Computed values

HfWO₅ (Pm), +1.2% uniaxial deformation along [001]
functional: DFT-r2SCAN
energy relative to the unstrained cell: 0.556 meV/atom
uniaxial stress, positive in tension: 1.050 GPa

Fe2CoNi (P4/mmm), +0.5% biaxial strain in the (001) plane
functional: MEAM (force field)
energy relative to the unstrained cell: 0.377 meV/atom
mean in-plane stress, positive in tension: 1.068 GPa

PtNi₃Ge₂Si₂ (Pm), uniaxial [001] strain of +3%, laterally clamped
functional: MACE-MPA-0 (machine-learned potential)
energy relative to the unstrained cell: 6.824 meV/atom
uniaxial stress, positive in tension: 5.141 GPa

TiTaNi₂Al₄ (Pmm2), shear strain of +2.25% between the [001] and [010] directions
functional: DFT-PBE
remark: doubtful: it includes the strain energy of another functional's geometry
energy relative to the unstrained cell: 0.686 meV/atom

ordered HfSnS₃.₅Se₀.₅ (Cm), +1% uniaxial deformation along [001]
functional: DFT-PBEsol
energy relative to the unstrained cell: 0.386 meV/atom
uniaxial stress, positive in tension: 0.609 GPa

molybdenum monocarbide (MoC) (P3m1), (0001) in-plane biaxial strain of +3%, no out-of-plane cell relaxation
functional: PET-OMat-S (machine-learned potential)
energy relative to the unstrained cell: 41.29 meV/atom
mean in-plane stress, positive in tension: 17.13 GPa

Ge3Si3N8 (Pm), -2.25% uniaxial strain along [010]
functional: PET-MAD-S 1.6 (machine-learned potential)
energy relative to the unstrained cell: 8.164 meV/atom
uniaxial stress, positive in tension: -10.49 GPa

A7 antimony, (0001) in-plane biaxial strain of +2.4%, no out-of-plane cell relaxation
functional: PBE+D3
energy relative to the unstrained cell: 13.08 meV/atom
mean in-plane stress, positive in tension: 2.655 GPa

Pd6GeSi2 (P-6), +1% uniaxial strain along [0001]
functional: SCAN
energy relative to the unstrained cell: 0.303 meV/atom
uniaxial stress, positive in tension: 0.703 GPa

ZrRuGe2Si2 (C2), -1% uniaxial strain along [010]
functional: DFT-PBE
energy relative to the unstrained cell: 0.568 meV/atom
uniaxial stress, positive in tension: -1.089 GPa

ordered BaZr₀.₅Ti₀.₅O₃ (Fm-3m), biaxial ε∥ = +1.5%, (001) plane
functional: DFT-PBEsol
energy relative to the unstrained cell: 6.577 meV/atom
mean in-plane stress, positive in tension: 4.976 GPa

Sn2Si3Ge5 (I-4m2), +1.5% biaxial strain in the (100) plane
functional: GFN1-xTB (tight binding)
energy relative to the unstrained cell: 4.381 meV/atom
mean in-plane stress, positive in tension: 1.844 GPa

niobium dioxide (NbO₂) (I4₁/a), (001) in-plane biaxial strain of +1.5%, no out-of-plane cell relaxation
functional: MACE-MPA-0 (machine-learned potential)
energy relative to the unstrained cell: 6.812 meV/atom
mean in-plane stress, positive in tension: 5.731 GPa

InAlPAs (R3m), +6.75% shear strain between [1-100] and [0001]
functional: MACE-MPA-0 (machine-learned potential)
energy relative to the unstrained cell: 8.242 meV/atom
shear stress: 1.557 GPa

Ca₃Ag₃SbPAs (P-6), biaxial ε∥ = -0.5%, (0001) plane
functional: DFT-PBEsol
energy relative to the unstrained cell: 0.432 meV/atom
mean in-plane stress, positive in tension: -0.607 GPa

MoCo₂ (Fd-3m), biaxial ε∥ = +1.2%, (001) plane
functional: DFT-PBEsol
remark: doubtful
energy relative to the unstrained cell: 4.659 meV/atom